First-principles data

Crystal & Case & Method & Remark & Result \\
\hline
isolated slab with 10 metal-atom layers built from bulk P21/c HfO$_2$ in the (110) orientation & unpassivated & r²SCAN+rVV10 & not checked against measurements & mean bond length in cation layer 1 (counted from the surface, mean of both faces) 2.063 Å; mean bond length in cation layer 2 (counted from the surface, mean of both faces) 2.122 Å; mean bond length in cation layer 3 (counted from the surface, mean of both faces) 2.117 Å; mean bond length in cation layer 4 (counted from the surface, mean of both faces) 2.124 Å; mean bond length in cation layer 5 (counted from the surface, mean of both faces) 2.124 Å \\
unsupported 8-cation-layer (011) slab cleaved from ferroelectric o-ZrO$_2$ (Pca21) & polarization along c, NH$_3$ adsorbed on both sides, 1 per side per 38 Å² surface cell & r²SCAN+rVV10 & not checked against measurements; it may have no barrier to the lower form; only metastable & mean bond length in cation layer 1 (counted from the polarization's positive face) 2.108 Å; mean bond length in cation layer 2 (counted from the polarization's positive face) 2.157 Å; mean bond length in cation layer 3 (counted from the polarization's positive face) 2.125 Å; mean bond length in cation layer 4 (counted from the polarization's positive face) 2.133 Å; mean bond length in cation layer 5 (counted from the polarization's positive face) 2.127 Å; mean bond length in cation layer 6 (counted from the polarization's positive face) 2.135 Å \\
isolated slab with 5 metal-atom layers built from bulk P21/c Hf$_{0.5}$Zr$_{0.5}$O$_2$ in the (010) orientation & plane-by-plane Hf/Zr ordering, uncovered surfaces & r²SCAN+rVV10 & not checked against measurements; it may have no barrier to the lower form; only metastable & mean bond length in cation layer 1 (counted from the face with the higher vacuum level) 2.086 Å; mean bond length in cation layer 2 (counted from the face with the higher vacuum level) 2.137 Å; mean bond length in cation layer 3 (counted from the face with the higher vacuum level) 2.131 Å; mean bond length in cation layer 4 (counted from the face with the higher vacuum level) 2.140 Å; mean bond length in cation layer 5 (counted from the face with the higher vacuum level) 2.062 Å \\
a free-standing (001) film of 6 cation layers cut from brookite (Pbca) TiO2 & indexed on a 9.2 × 5.4 × 5.1 Å cell, with 5 HF taken up on each face per 50 Å² cell & r²SCAN+rVV10 & not checked against measurements & mean bond length in cation layer 1 (counted from the surface, mean of both faces) 1.908 Å; mean bond length in cation layer 2 (counted from the surface, mean of both faces) 1.944 Å; mean bond length in cation layer 3 (counted from the surface, mean of both faces) 1.943 Å \\
a free-standing (11-20) film of 10 cation layers cut from wurtzite (P63mc) GaN & in-plane lattice relaxed, with areas as cut, bare & r²SCAN+rVV10 & not checked against measurements & mean bond length in cation layer 1 (counted from the surface, mean of both faces) 1.869 Å; mean bond length in cation layer 2 (counted from the surface, mean of both faces) 1.947 Å; mean bond length in cation layer 3 (counted from the surface, mean of both faces) 1.957 Å; mean bond length in cation layer 4 (counted from the surface, mean of both faces) 1.950 Å; mean bond length in cation layer 5 (counted from the surface, mean of both faces) 1.951 Å \\
a free-standing (110) film of 12 cation layers cut from rock salt (Fm-3m) ZnO & bare & r²SCAN+rVV10 & not checked against measurements & mean bond length in cation layer 1 (counted from the surface, mean of both faces) 2.072 Å; mean bond length in cation layer 2 (counted from the surface, mean of both faces) 2.105 Å; mean bond length in cation layer 3 (counted from the surface, mean of both faces) 2.133 Å; mean bond length in cation layer 4 (counted from the surface, mean of both faces) 2.127 Å; mean bond length in cation layer 5 (counted from the surface, mean of both faces) 2.131 Å; mean bond length in cation layer 6 (counted from the surface, mean of both faces) 2.130 Å \\
freestanding Al$_2$O$_3$ thin film with ($\bar{2}$01) surfaces and 4 cation layers derived from the bulk θ structure (C2/m) & indices in the a, b, c = 11.8, 2.9, 5.6 Å setting, adsorbate-free & r²SCAN+rVV10 & not checked against measurements; the film left that phase as it relaxed, and what it became depends on the search & mean bond length in cation layer 1 (counted from the surface, mean of both faces) 1.831 Å; mean bond length in cation layer 2 (counted from the surface, mean of both faces) 1.826 Å \\